{"formula": "(1 0 0) tetragonal HfCoNiSi2 surface", "sg": "I-4m2", "case": "thickness t = 5.5 Å", "xc": "RPBE", "remark": "doubtful: it includes the strain energy of another functional's geometry", "specific surface energy [J/m²]": 2.30}
{"formula": "(10-10) trigonal ordered Hf0.5Ti0.5N surface", "sg": "P-3m1", "case": "thickness t = 8.0 Å", "xc": "MACE-MPA-0 (machine-learned potential)", "specific surface energy [J/m²]": 1.61}
{"formula": "(1 0 0) monoclinic NbWGe2Si2 surface", "sg": "C2/m", "case": "thickness t = 8.1 Å", "xc": "PBEsol", "specific surface energy [J/m²]": 1.93}
{"formula": "(0 0 1) tetragonal ordered Ge0.5Si0.5O2 surface", "sg": "P-421m", "case": "thickness t = 16.7 Å", "xc": "PBE", "remark": "doubtful: it includes the strain energy of another functional's geometry", "specific surface energy [J/m²]": 2.27}
{"formula": "(0 1 0) orthorhombic CoCuSi2 surface", "sg": "Pmc21", "case": "thickness t = 5.6 Å", "xc": "r2SCAN", "remark": "doubtful: it includes the strain energy of another functional's geometry", "specific surface energy [J/m²]": 1.80}
{"formula": "rock-salt ScN", "sg": "Fm-3m", "case": "(001) surface, 18.1 Å film", "xc": "LDA (VWN)", "remark": "doubtful: it includes the strain energy of another functional's geometry", "specific surface energy [J/m²]": 1.55}
{"formula": "CdBiO2Br", "sg": "P21/m", "case": "(010) surface, 4.2 Å film", "xc": "PET-OMAD-S (machine-learned potential)", "specific surface energy [J/m²]": 0.41}
{"formula": "tetragonal NbP (niobium phosphide)", "sg": "I41md", "case": "(1 1 0) face, thickness t = 5.9 Å", "xc": "PBE", "specific surface energy [J/m²]": 2.16}
{"formula": "(1 1 0) tetragonal NbCo2Al surface", "sg": "P4/mmm", "case": "thickness t = 7.8 Å", "xc": "LDA", "remark": "doubtful: it includes the strain energy of another functional's geometry", "specific surface energy [J/m²]": 2.90}
{"formula": "(0 1 0) orthorhombic PdNiSi2 surface", "sg": "Pmc21", "case": "thickness t = 17.5 Å", "xc": "PET-OMat-S (machine-learned potential)", "specific surface energy [J/m²]": 1.52}
{"formula": "(0 1 0) monoclinic In2Al2N3P surface", "sg": "Cm", "case": "thickness t = 8.8 Å", "xc": "PBEsol", "specific surface energy [J/m²]": 1.00}
{"formula": "L10 NiFe", "sg": "P4/mmm", "case": "(110) surface, 7.0 Å film", "xc": "PET-OMat-S (machine-learned potential)", "specific surface energy [J/m²]": 2.49}
{"formula": "(0 0 1) orthorhombic TiPtSi surface", "sg": "Pnma", "case": "thickness t = 11.0 Å", "xc": "LDA", "remark": "doubtful: it includes the strain energy of another functional's geometry", "specific surface energy [J/m²]": 2.83}
{"formula": "Ti2CN", "sg": "R-3m", "case": "(11-20) surface, 6.0 Å film", "xc": "WC", "remark": "doubtful: it includes the strain energy of another functional's geometry", "specific surface energy [J/m²]": 3.60}
{"formula": "(11-20) trigonal CsRbTiF6 surface", "sg": "P3m1", "case": "thickness t = 6.0 Å", "xc": "PBE", "remark": "doubtful: it includes the strain energy of another functional's geometry", "specific surface energy [J/m²]": 0.25}
{"formula": "(1 1 0) tetragonal ordered Mg0.8Zn0.2O surface", "sg": "I4/m", "case": "thickness t = 18.9 Å", "xc": "SevenNet-l3i5 (machine-learned potential)", "specific surface energy [J/m²]": 1.45}
{"formula": "(1 1 0) MoSi2-type Au2Al surface", "case": "thickness t = 7.0 Å", "xc": "LDA", "specific surface energy [J/m²]": 1.00}
{"formula": "(0 1 0) orthorhombic Nb6AsP5 surface", "sg": "Imm2", "case": "thickness t = 5.0 Å", "xc": "PBEsol", "specific surface energy [J/m²]": 3.09}
{"formula": "(11-20) rhombohedral ordered AlP0.4As0.6 surface", "sg": "R3m", "case": "thickness t = 7.9 Å", "xc": "PBEsol", "specific surface energy [J/m²]": 0.85}
{"formula": "(1 0 0) tetragonal Hf3Ge2 surface", "sg": "P4/mbm", "case": "thickness t = 10.7 Å", "xc": "MS2", "remark": "doubtful: it includes the strain energy of another functional's geometry", "specific surface energy [J/m²]": 2.43}
{"formula": "HfN", "sg": "P63/mmc", "case": "(10-10) surface, 8.1 Å film", "xc": "PET-MAD-S 1.6 (machine-learned potential)", "specific surface energy [J/m²]": 2.46}
{"formula": "(10-10) hexagonal cadmium telluride surface", "case": "thickness t = 16.2 Å", "xc": "PBEsol", "remark": "doubtful: it includes the strain energy of another functional's geometry", "specific surface energy [J/m²]": 0.24}
{"formula": "TiSiGe", "sg": "F222", "case": "(110) surface, 4.2 Å film", "xc": "PBEsol", "specific surface energy [J/m²]": 1.94}
{"formula": "MgO (magnesium oxide)", "case": "(1 1 0) face, thickness t = 4.5 Å", "xc": "SevenNet-l3i5 (machine-learned potential)", "specific surface energy [J/m²]": 2.18, "observed": "MgO (Fm-3m): mean surface energy 1 J/m² (298 K, in vacuum)"}